DFT results

At the r2SCAN+rVV10 with HSE06 band edges level, Zr_Al in ordered Ga₀.₅Al₀.₅Sb in P4̄m2 (alloy with an ordered atomic arrangement) (remark: this method missed its lab check) shows a q_max (stable charge states) of 1 e and a lowest stable charge state q of 0.00 e.
At the BEEF-vdW on rev-vdW-DF2 geometries level, an ordered monolayer of the carboxylic acid C7H6O2 (R-COOH → RCOO* + H*, R = phenyl, H* on a surface anion) on bare TiO₂(110) in the rutile structure (2-molecule cell, 3.49 molecules/nm²) (remark: not checked against measurements; sensitive to the slab's thickness) shows a reaction energy per molecule relative to the uncoated surface and gas-phase molecules (negative = favorable) of -1.35 eV.
At the PBEsol level, beryllium and hafnium co-doped GaN, rocksalt phase, at 12.5% and 12.5% of the cation sites, respectively (stress-free, Ga₃₆Be₆Hf₆N₄₈ SQS supercell, one configuration) (remark: the same calculation in r2SCAN+rVV10 missed its lab check) shows an E − E_wz of 588.0 meV per formula unit.
At the HISS level, a Si dangling bond (backed by two O and one Si) with added CH3 near the interface of SiO2 on Si0.75Ge0.25(110) strained to Si (1.4 Å into the amorphous SiO2 from interface 1) (remark: one site in one model; the site was built around H, so may be tight; a lower structure may be missing; not checked against measurements) shows a binding energy (positive if bound) relative to a free CH₃ radical, charge 0 before and after of 3.26 eV, a binding energy of CH₃ (positive for bound) referenced to the free CH₃ radical, E_F at the valence-band maximum of Si₀.₇₅Ge₀.₂₅ of 2.78 eV, a binding energy (positive if bound) relative to a free CH₃ radical, Fermi level at mid-gap of Si₀.₇₅Ge₀.₂₅ of 3.26 eV and a CH₃ dissociation energy to the free CH₃ radical, Fermi level at the conduction-band edge of Si₀.₇₅Ge₀.₂₅ of 3.26 eV.
According to HSE06, an adatom of H on free-standing monolayer ZrNCl (β) (remark: depends on the cell's size; the same atoms are lower as another defect; such values missed their lab check) has a (+/0) thermodynamic transition level above the valence band edge of 2.47 eV, a (+/0) thermodynamic transition level below the conduction band edge of 0.42 eV and a vacuum-aligned ε(+1/0) of -4.96 eV.
According to RPBE on r2SCAN+rVV10 geometries, a TiN(111)/t-ZrO₂(100)/TiN(111) capacitor (P42/nmc film, N-terminated electrodes) under short-circuit boundary conditions (thickness 8 cation planes, lattice fixed to that of the polar phase, pseudocubic notation, in-plane fourfold axis along the long axis of the polar phase, rocksalt TiN electrodes matched to the film, abrupt single-domain) (remark: the same calculation in HSE06 missed its lab check; an electrode reconstructed) has an average electron Schottky barrier of the top and bottom interfaces of 1.60 eV and a mean Schottky barrier for holes at the two interfaces of 2.54 eV.
According to r2SCAN, Au_Al in AlRh in Pm3̄m (chemical-potential range limited by precipitation of the pure elements or by vacancies forming spontaneously, without other compounds as competing phases) (remark: not checked against measurements) has a heat of solution of bulk gold at the Rh-rich limit of 0.46 eV and a heat of solution of bulk gold at the Al-rich limit of 2.24 eV.
At the r2SCAN level, vacancy-mediated yttrium diffusion in W in Pm3̄n (substitutional on the W site, paired with V_W) shows a Q_B(Y, TS) from Bader charge analysis of 1.32 e, a m_Y at the TS of 0 Bohr magnetons, a V_rel (saddle point) of 1.9 Å3 and a shortest Y-W interatomic distance at the saddle point of 2.58 Å.
According to HSE06, Sr_Si in β-N₄Si₃ in P6₃/m (remark: a charge may not be stable; the carriers may be the host's own; the host's gap may be too narrow) has a (4+/3+) thermodynamic transition level above the valence band edge of 0.17 eV and a (4+/3+) thermodynamic transition level below the conduction band edge of 5.59 eV.
According to detailed balance with unit sticking on optB88-vdW//rev-vdW-DF2, SiCl3OC(CH3)(CHC(CH3)(O)) adsorbed on Sc/Si-terminated ScSi(010) (axes c < a < b) (remark: the same calculation in rev-vdW-DF2 missed its lab check on binding energies; a lower, chelated state may have been missed) has a log10 k_des (s⁻¹) at 200 °C of -19.6, a log10 k_des (s⁻¹) at 300 °C of -12.9 and a log10 k_des (s⁻¹) at 400 °C of -8.2.
According to HSE06, the C_O-Nb_Hf associate in baddeleyite-type HfO₂ (most favourable atomic arrangement for each defect charge) (remark: the supercell may bias an open shell's anisotropy; its two charges lie on unlike sites or axes; not checked against measurements) has a Fermi level above E_V at which the stable charge state changes between +2 and -1, for a hydrostatic volume change of -1.5% of 2.679 eV, a Fermi level above E_V at which the stable charge state changes between +2 and -1, for a hydrostatic volume change of +1.5% of 2.665 eV, an ε(+2/-1) − E_VBM at -2% biaxial (001) strain of 2.743 eV, an ε(+2/-1) − E_VBM at +2% biaxial (001) strain of 2.652 eV, a (+2/-1) charge transition level above the VBM at -1% strain under uniaxial stress along [100] of 2.694 eV and a (+2/-1) charge transition level above the VBM at +1% strain under uniaxial stress along [100] of 2.637 eV.
At the LAK on r2SCAN geometries level, an In atom (bonded to 5 O at 2.09 to 2.32 Å) in amorphous In-Zn oxide (In:Zn = 1:1) (defect-free, quenched sample 5) (remark: such values missed their lab check, which had only other elements; a learned potential made the glass) shows a QCC C_Q for In-115 of -202 MHz.
At the r2SCAN level, Pt_In in InN shows a nearest-neighbor Pt-N distance (charge state +3) of 1.96 Å, a magnitude of the Pt displacement from its lattice site for defect charge +3 of 0.03 Å, a nearest-neighbor Pt-N distance (charge state +2) of 2.00 Å and a magnitude of the Pt displacement from its lattice site for defect charge +2 of 0.03 Å.
According to ωB97M-V//r2SCAN+rVV10, the reaction CH3* + H* → CH4(g) (recombinative desorption) at two bonded surface atoms (Ga-CH3 and N-H) on otherwise clean GaN(10-10), strained by +1.5% in its plane (1.35 nm² cell) (remark: r2SCAN+rVV10 missed its lab check on barriers) has an activation barrier of 2.58 eV and a reverse barrier from the adsorbed products of 1.14 eV.
According to ωB97M-V//ωB97X-D3(BJ), the gas-phase dissociation MnCp(CO)2(N2)⁻ (in loosely held pieces) → MnCp(CO)(N2)⁻ + CO (remark: not checked against measurements; the double hybrid and the other functionals disagree; spin-contaminated) has an energy change on dissociation at 0 K of 1.34 eV.
According to B3LYP-D4/C-PCM, the second transition state in the aqueous cleavage of the Si-Si bond of SiH(SiH3)F-SiH3 (a cluster model of silicon) by water (helped by NH3) (3 further explicit waters, etchant at 1 mol/L, associative path; at this point: Si-Si breaks and H transfer) has a length of the Si–Si bond to the leaving group of 3.587 Å and an abs(ν_imag) of 56 cm⁻¹.
According to RPBE//rev-vdW-DF2, CH3CH2I adsorbed on Rh(111) precovered with 1.9 (EtCp) per nm² (1.57 nm² cell) (remark: the same calculation in rev-vdW-DF2 missed its lab check on clean surfaces; the clean surface's cell may differ in width) has a change in adsorption energy relative to the clean surface (positive = weaker binding) of 0.20 eV.
According to r2SCAN, non-polar orthorhombic (Pbcn) HfO2 with C on 1.56% of the anion sites and compensating vacancies on 1.56% of the O sites (Hf₃₂CO₆₂ supercell, zero stress) (remark: not checked against measurements) has a shortest edge length of the pseudo-cubic unit cell of 4.956 Å, an intermediate edge length of the pseudocubic cell of 5.191 Å and a length of the longest pseudocubic cell edge of 5.670 Å.
According to rev-vdW-DF2, an ordered monolayer of the phosphonic acid C6H7O3P (R-PO(OH)2 → RPO3H* + H*, R = phenyl, H* on a surface anion) on bare SnO₂(110) in the rutile structure (2-molecule cell, 4.66 molecules/nm²) (remark: not checked against measurements; sensitive to the slab's thickness; not every molecule is bonded to the surface; protons moved, so the layer isn't quite the equation's product) has a reaction energy per molecule relative to the uncoated surface and gas-phase molecules (negative = favorable) of -2.74 eV and an area-normalised energy of reaction between the uncoated substrate and the vapour (negative when exothermic) of -12.8 eV/nm².
At the DD-PBE0 on r2SCAN geometries level, a single interstitial Ag atom in a-Si₂N₂O (ground-state site in each structural model, averaged over models) (remark: not checked against measurements; a learned potential made the glass; the guest binds to a flaw of the glass in some cells; a charge between them is left out, as it didn't stay on the guest) shows a (+/-) thermodynamic transition level above the valence band edge of 3.47 eV.
According to PBEsol (partly with r2SCAN force constants) + T-matrix and Boltzmann transport, interstitial P in cubic BAs in F-43m (charge +1, no free-carrier scattering, 1e20 defects/cm³) (remark: the same calculation in r2SCAN missed its lab check on dopants that give free carriers; from a small supercell, whose images affect the defect strongly) has a κ_ph at 300 K for a 20 nm phonon-boundary scattering length of 16.0 W/m·K, a κ_ph at 300 K for a 100 nm phonon-boundary scattering length of 35.2 W/m·K and a κ_ph at 300 K for a 1000 nm phonon-boundary scattering length of 53.5 W/m·K.
According to HSE06 on r2SCAN geometries, an O atom (bonded to 1 In and 2 Ga; 3.00 Å from the defect) at an O vacancy holding two H (charge 0; as two H on metals; the missing O was bonded to 1 Ga and 3 Zn; nearest metals Zn at 1.9 Å, Zn at 2.0 Å, Zn at 2.5 Å, Ga at 3.2 Å and Zn at 3.3 Å) in amorphous oxide with a metal composition of In:Ga:Zn = 2:1:3 (remark: such values missed their lab check; a learned potential made the glass) has a C_Q (e²qQ/h) of ¹⁷O of 5.50 MHz.
According to optB88-vdW//rev-vdW-DF2, the dissociation of adsorbed CH₃OH to adsorbed CH₃ and OH on the Ru(0001) surface with CH₂CHCH₂ preadsorbed at a coverage of 2.9 nm⁻² (A = 1.02 nm²) (remark: the same calculation in rev-vdW-DF2 missed its lab check on clean surfaces' barriers; the program warned about an electronic state; a lower path, on which other bonds change too, may exist; it binds differently on the clean surface) has a change in apparent activation energy relative to the clean surface, both measured from the gas phase of 0.06 eV.
At the HSE06-D3//r2SCAN+rVV10 level, CO adsorbed on a free monolayer of MoSe2 (coverage 0.66 per nm², intact) (remark: not checked against measurements) shows an E_ads (negative for stable adsorption) of -0.17 eV.